We ran HSE06 on sodium incorporated on the tin sublattice in inverse spinel zinc orthostannate (No. 91) (remark: the host's gap may be too narrow) and found that its ε(0/−1) − E<sub>v</sub> is 1.78 eV, its E<sub>c</sub> − ε(0/−1) is 1.53 eV, its ε(−1/−3) − E<sub>v</sub> is 2.10 eV and its E<sub>c</sub> − ε(−1/−3) is 1.21 eV.
When arsenic incorporated on the oxygen sublattice in monoclinic zirconium dioxide (No. 14) (O site with 3 Zr ligands, mean bond length 2.09 Å, net spin moment 1 μB when the charge is 0 and 0 μB when it is -1) is calculated with HSE06 (remark: it has rearranged away from the named sites; one charge is never the lowest (negative U)), the ε(0/−1) − E<sub>v</sub> is 3.38 eV and the E<sub>c</sub> − ε(0/−1) is 1.91 eV.
We ran HSE06 on the complex formed by substitutional bismuth and interstitial chlorine in Si (silicon) (total magnetic moment 1 μB for q = +1 and 0 μB for q = 0) (remark: it has rearranged away from the named sites; one charge is never the lowest (negative U); the pair isn't bound at some charges) and found that its ε(+1/0) − E<sub>v</sub> is 0.46 eV and its E<sub>c</sub> − ε(+1/0) is 0.68 eV.
When Se on O's site in MgAl2O4 spinel (Fd-3m) is calculated with r2SCAN with HSE06 band edges (remark: an unsure finite-size correction; a charge may not be stable; the host's gap may be too narrow), the ε(+4/+3) − E<sub>v</sub> is 1.18 eV, the E<sub>c</sub> − ε(+4/+3) is 6.00 eV, the ε(+3/+2) − E<sub>v</sub> is 1.19 eV and the E<sub>c</sub> − ε(+3/+2) is 5.99 eV.